VZrTiTe<sub>6</sub> (Cm), +0.8% equibiaxial strain in (001); rVV10; net magnetic moment μ 0.2 μ_B/atom
TiScNa<sub>2</sub>Se<sub>4</sub> (P2/m); r²SCAN; formation enthalpy -1.6 eV per atom
NiAg<sub>2</sub>SiTe<sub>4</sub> (I-42m); MACE-MPA-0 (machine-learned potential); single-crystal elastic constant C44 18.23 GPa; ν<sub>VRH</sub> 0.361; polycrystalline longitudinal elastic wave velocity v<sub>l</sub> 3.292 km s⁻¹; polycrystalline transverse sound velocity 1.536 km s⁻¹; elastic Debye temperature θ<sub>D</sub> 168.1 K
Hg<sub>4</sub>Cd<sub>2</sub>Se<sub>3</sub>S<sub>3</sub> (P1), +2% equibiaxial strain in (010), other strain components zero; r²SCAN; average nearest-neighbor distance 2.618 angstrom; distance from selenium to the closest atom in its first coordination shell 2.678 angstrom; maximum distance from Se to its first-shell neighbors 2.725 angstrom
GaBiAs<sub>2</sub> (R3m), constrained to the BiSbAs<sub>2</sub> lattice; DFT-LDA; density of states N(E) averaged over approximately E<sub>F</sub> ± 0.2 eV 0.207 states/eV per atom; mean magnitude of the group velocity on the Fermi surface 4.444 10⁵ m/s
Tl<sub>3</sub>AlNi<sub>6</sub>Y<sub>2</sub> (C2/m), +3% equibiaxial strain in (100); GGA-PBEsol; volume per atom 17 Å³/atom
ZnRb<sub>2</sub>GeSe<sub>4</sub> (P4/nbm); GGA-PBEsol; electron effective mass 0.54 m0
GaAl<sub>2</sub>Ir<sub>3</sub>Sr<sub>3</sub>Ba<sub>3</sub> (Cm), ε_[010] = -0.8%, uniaxial; MACE-MPA-0 (machine-learned potential); volume per atom 35 Å³/atom
ReOsO<sub>6</sub>, 2D sheet, ε<sub>biax</sub> = +3.2% in plane; DFT-LDA; density of states N(E) averaged over approximately E<sub>F</sub> ± 0.2 eV 0.479 states/eV per atom; spin polarization around the Fermi energy 6.92 %; largest single-site spin moment (m<sub>max</sub>) 0.448 Bohr magnetons
CaMgAg3AuIn2 (R3m), R3m order with 17% unlike pairs; rMS-RPBEl (remark: doubtful: it includes the strain energy of another functional's geometry); total-energy difference E − E(ordered Cm) -9.571 meV atom⁻¹
BiIn<sub>4</sub> (P-3m1), shear strain of +1.2% between the [0001] and [11-20] directions; MACE-MPA-0 (machine-learned potential); strain energy 0.049 meV atom⁻¹; shear stress τ 0.041 GPa
Ti3Ga3Al2 (Pmmm); r²SCAN; density of states N(E) averaged over approximately E<sub>F</sub> ± 0.2 eV 0.491 states/eV per atom; G<sub>Hill</sub> 80.57 GPa; modulus of elasticity (Hill average) 196.9 GPa; ν<sub>VRH</sub> 0.222; polycrystalline longitudinal elastic wave velocity v<sub>l</sub> 6.450 km s⁻¹; polycrystalline transverse sound velocity 3.854 km s⁻¹